DFT results

- Al5CoW2 (P4/mmm): revPBE calculated bandgap energy 0.0 eV